## AgMg2AlSe4 (I-42m, tetragonal)
r²SCAN+rVV10 and r²SCAN results
largest shear thickness coupling k2: 3.5 %
largest clamped film e31f: 0.25 C/m²
largest harvesting figure: 1.0 GPa

## Cu4HfTe4 (I-42m, tetragonal)
r²SCAN+rVV10 and r²SCAN results
largest shear thickness coupling k2: 0.0 %
largest clamped film e31f: 0.03 C/m²
largest harvesting figure: 0.01 GPa

## Eu2GeS4 (P21)
r²SCAN and HSE06 results
largest shear thickness coupling k2: 3.7 %
largest clamped film e31f: 0.29 C/m²
largest harvesting figure: 0.72 GPa

## Ag3VS4 (Pmn21, orthorhombic)
DFT (r2SCAN) results
largest shear thickness coupling k2: 5.4 %
largest clamped film e31f: 0.49 C/m²
largest harvesting figure: 1.9 GPa

## langasite-type Sr3Fe3SbSi2O14
r²SCAN+U and HSE06 results
largest shear thickness coupling k2: 8.5 %
largest clamped film e31f: 0.84 C/m²
largest harvesting figure: 6.1 GPa

## SrCoAsO6 (P312, trigonal)
r²SCAN+U and HSE06 results
largest shear thickness coupling k2: 0.1 %
largest clamped film e31f: 0.14 C/m²
largest harvesting figure: 0.13 GPa

## Be2SnSiP4 (I-4, tetragonal)
DFT (r2SCAN) results
largest shear thickness coupling k2: 0.1 %
largest clamped film e31f: 0.10 C/m²
largest harvesting figure: 0.1 GPa

## CdZnGe2As4 (I-4, tetragonal)
DFT (r2SCAN) results
largest shear thickness coupling k2: 0.2 %
largest clamped film e31f: 0.21 C/m²
largest harvesting figure: 0.3 GPa

## Gd3CuGeS7 (P63, hexagonal)
r²SCAN and HSE06 results
largest shear thickness coupling k2: 21.0 %
largest clamped film e31f: 1.57 C/m²
largest harvesting figure: 12.9 GPa

## SrPbSiO4 (P212121, orthorhombic)
DFT (r2SCAN) results
largest shear thickness coupling k2: 1.0 %
largest clamped film e31f: 0.32 C/m²
largest harvesting figure: 0.58 GPa

## Hg2SnSiP4 (I-4)
DFT (r2SCAN) results
largest shear thickness coupling k2: 0.8 %
largest clamped film e31f: 0.29 C/m²
largest harvesting figure: 0.5 GPa

## Dy3CuSnS7 (P63, hexagonal)
DFT (r2SCAN) results
largest shear thickness coupling k2: 5.7 %
largest clamped film e31f: 0.59 C/m²
largest harvesting figure: 2.5 GPa